Calculated properties

Within HSE06 (partly with r2SCAN force constants) + T-matrix and Boltzmann transport, As on In's site in ZnInGaO4 in R3m (ordered model, charge +2, no free-carrier scattering, 1e20 defects/cm³) (remark: the same calculation in r2SCAN missed its lab check on dopants that give free carriers; the defect's scattering is probably a little low; the real, disordered material conducts heat much less well) is found to have a mean defect-induced phonon scattering rate at 0.5 THz of 0.019 ns⁻¹, a mean defect-induced phonon scattering rate at 1 THz of 0.27 ns⁻¹, a mean defect-induced phonon scattering rate at 1.5 THz of 1.4 ns⁻¹, a mean defect-induced phonon scattering rate at 2 THz of 4.7 ns⁻¹, a mean defect-induced phonon scattering rate at 3 THz of 64 ns⁻¹ and a mean defect-induced phonon scattering rate at 4 THz of 87 ns⁻¹.